First-principles data

Calculations on a Cl atom (bonded to Hf of the surface) of reacted HCl (split into Cl (on Hf) and H (on O)) on fluorinated monoclinic HfO2(001), with 7.6 bridging F per nm² (coverage 0.95 per nm²) with r2SCAN ΔSCF on r2SCAN+rVV10 geometries (remark: not checked against measurements; one of several forms of this termination; the surface is metastable, as it has a lower form; other products may be lower) yield a core-level Cl 2p3/2 binding-energy shift (relative to Cl bonded to H in gaseous HCl) of -3.72 eV, an initial-state part of the Cl 2p3/2 shift (relative to Cl bonded to H in gaseous HCl) of -1.24 eV and a final-state (screening) part of the Cl 2p3/2 shift (relative to Cl bonded to H in gaseous HCl) of -2.48 eV.

Calculations on a Cl atom (in Cl3HOV; bonded to V; accepting 2 H bonds from O) of the adsorbed product of the step O-H* + VOCl3 → O-VCl3(OH)* on hydroxylated α-cristobalite SiO2(101) (single silanols, 4.9 OH/nm²) (coverage 0.61 per nm²) with r2SCAN ΔSCF on r2SCAN+rVV10 geometries (remark: not checked against measurements; the product may have lower forms) yield a core-level Cl 2p3/2 binding-energy shift (relative to Cl bonded to V in gaseous VOCl3) of -2.39 eV, an initial-state part of the Cl 2p3/2 shift (relative to Cl bonded to V in gaseous VOCl3) of -1.63 eV and a final-state (screening) part of the Cl 2p3/2 shift (relative to Cl bonded to V in gaseous VOCl3) of -0.76 eV.